DFT results

barium strontium bismuth sulfide Ba3SrBi2S (Immm); HSE; formation enthalpy -1.40 eV atom⁻¹
Mg6Ag2Ga intermetallic (P-3m1), Va_Mg^{0} (next to 3 Ag, 1 Ga and 10 Mg), cell size N_atoms = 36; HSE; density of states within about 0.4 eV of the Fermi energy 0.266 states/eV per atom
Ni2CuAl4 (C2/m); MS1; formation enthalpy -0.47 eV atom⁻¹
Ga2AlPSb2 (I-4m2), Ga_Sb^{0}, cell size N_atoms = 30; vdW-DF2 (remark: doubtful); net spin magnetisation per cell 0.104 Bohr magnetons; maximum spin magnetic moment on a single atom 0.012 Bohr magnetons